optB88-vdW//r2SCAN+rVV10 predicts that an inhibitor layer of 1-hexene (bound by BuCHCH2 → C6H11* + ½ H2) on clean (100) surface of TiN (1.78 nm² supercell) (remark: r2SCAN+rVV10 missed its lab check on layers' densities and losses; its electronic state is in doubt; the full layer is unfavourable at 200 °C and 100 Pa; this layer may not form) has a saturation coverage, until sites run out or further molecules gain over 0.5 eV less than the first of 3.4 molecules per nm².
r2SCAN+rVV10 gives an inhibitor layer of pinacolborane (bound by HBpin → BC6H12O2* + ½ H2) on W (110), bare (1.48 nm² supercell) (remark: this method missed its lab check on layers' densities and losses) a saturation coverage, until sites run out or further molecules gain over 1.6 eV less than the first of 2.7 molecules per nm².